Calculated properties

With ωB97X-D3(BJ), we obtain for the gas-phase reaction (MeCp)PtMe3 + HCl → Pt(CH3)3Cl + MeCpH (MeCpH: 1-methylcyclopentadiene) a ΔS_r(T = 298 K, P = 1 bar) of 52.7 J/(mol K).
With r2SCAN, we obtain for interstitial Pt in ZrSiO4 (I41/amd) (in the lowest form on its migration path) (remark: a rival form or path lies close; not checked against measurements) a P_min (q = 0), lowest principal value of the elastic dipole tensor P_ij (P > 0 for expansion) of 11.4 eV, a middle principal value of the elastic dipole tensor P_ij at q = 0 (positive = expands the crystal) of 16.6 eV and a largest principal value of the elastic dipole tensor in charge state 0 (positive for lattice expansion) of 21.4 eV.
Calculations on the reaction Ge-Ge + H2 → Ge-H + H-Ge of one molecule with one Ge-Ge bond in glassy GeSe (at one 2.52 Å bond picked as typical, with the attacked Ge bonded to 4 Ge, and the leaving Ge to 2 Se and 2 Ge at angles of 85°, 114° and 120° to the bond) with PBE0-D3(BJ) on r²SCAN+rVV10 geometries (remark: barely checked against measurements; a learned potential made the glass; other bonds change too; probably about 0.2 eV too low, to judge by coupled cluster on molecules; the highest of 3 saddles) yield a transition state energy E_TS (referenced to the free gas and pristine glass) of 1.35 eV and an E_a (from the molecule's lowest state next to the bond) of 1.27 eV.
With binary-encounter-Bethe (BEB) theory on G0W0 levels//ωB97X-D3(BJ), we obtain for gaseous RuMeF (name: fluoro(methyl)ruthenium) (remark: not checked against measurements) a Maxwellian EII rate coefficient at kT_e = 2 eV of 2.8e-16 m³/s, a Maxwellian EII rate coefficient at kT_e = 3 eV of 2.2e-15 m³/s, a Maxwellian EII rate coefficient at kT_e = 5 eV of 1.4e-14 m³/s and a Maxwellian EII rate coefficient at kT_e = 10 eV of 7.1e-14 m³/s.
With r²SCAN+rVV10, we obtain for a surface Si atom (bonded to 3 N, and to As of the adsorbate; 0.3 Å below the adsorbate-free surface's top heavy atom) beside intact adsorbed AsH3 on clean β-Si3N4(0001) surface (0.67 nm⁻² coverage) (remark: the surface is metastable, as it has a lower form; at best metastable, as a reacted form is lower) a smallest bonded Si–N distance of 1.62 Å, a longest Si-N bond distance of 1.80 Å and a Si–As(ads) bond length of 2.43 Å.
With HSE06, we obtain for an O vacancy with added F near the interface of orthorhombic HfO2(100) on amorphous SiO2 (0.7 Å into the orthorhombic HfO2 from interface 1) (remark: one site in one model) a total spin magnetic moment (q = +1) of 0.00 μB, a shortest bond length of the F atom, to Hf, charge state +1 of 2.055 Å and a Q(F) from IAO analysis, charge state +1 of -0.48 e.
With ωB97M-V/SMD//B3LYP-D4, we obtain for the aqueous cleavage of the Si-Cl bond of Si(SiH3)3-Cl (a cluster model of silicon after a halogen's etch) by water (1 further explicit water, in pure water, direct path with no adduct) (remark: this method missed its lab check; rough, as its top isn't a saddle; a lower path may exist) a Gibbs free energy barrier at 25 °C (largest rise from the reactants or any preceding minimum) of 84.3 kJ mol⁻¹ and a common logarithm of the transition-state theory (TST) rate per bond per second in pure water at 25 °C of -2.0.
Calculations on a top Hf atom (originally bonded to 4 O and 3 Cl) carrying 2 CF3COO (the surface has 2 Cl fewer) on chlorinated monoclinic HfO2(-111), with 9.2 Cl per nm² (1.31 nm² cell) with r²SCAN+rVV10 (remark: includes the strain of a crowded layer) yield a Bader partial charge on the hafnium atom of 2.58 e, a sum of the Bader charges of the ligands of -1.51 e, a Δz(Hf), outward positive of 3.81 Å, a minimum bond length of the Hf atom to the surface of 2.56 Å and a number of bonds anchoring the hafnium atom to the surface that remain of 2.
Calculations on a Ca-on-Al substitution (Ca_Al) in Ti2AlN (P6_3/mmc, hexagonal) with optB86b-vdW on r²SCAN geometries (remark: not checked against measurements) yield a defect formation energy of dissolved Ca, chemical potentials fixed by bulk Ca and bulk Al of 2.72 eV.
With HSE06, we obtain for an Ir-on-Sn substitution (Ir_Sn) in rutile SnO2 (charge +2, spin 1/2, about D2h symmetry, nucleus: Ir with 6 O at 1.87 to 1.95 Å, part of the defect and with the most spin) (remark: transition-metal guests' couplings missed their lab check; the orbital term is left out, and may be large; the isotropic part lacks core polarization; in a test radical the isotropic part was over 25% off the all-electron value) an anisotropic ¹⁹³Ir hyperfine constant b (A∥ = a + 2b) of -19.1 MHz.
Calculations on oxygen transfer from adsorbed MoOBr to the Si-terminated (10-11) surface of hexagonal MoSi2 to form adsorbed MoBr with rev-vdW-DF2 yield a Mo–O distance in the transition state, breaking bond of 2.73 Å, a magnitude of the imaginary frequency at the transition state in the rigid-slab approximation of 130 cm⁻¹, a net charge on the adsorbate at the saddle point (Bader partitioning) of -1.45 e and a change in forward activation energy on including zero-point energy of -0.02 eV.
Calculations on CH3CH(CH3)OH* → CH3CH(CH3)O* + H* on Mo(110) precovered with 5.3 I/nm² (surface cell area 1.12 nm²) with harmonic transition-state theory on r²SCAN+rVV10//rev-vdW-DF2 (remark: the same calculation in rev-vdW-DF2 missed its lab check on clean surfaces' barriers; may be too fast, as any rise to the separated fragments isn't counted) yield a log10(k_f/s⁻¹) at 200 °C of 9.0, a log10(k_f/s⁻¹) at 300 °C of 9.7 and a log10(k_f/s⁻¹) at 400 °C of 10.1.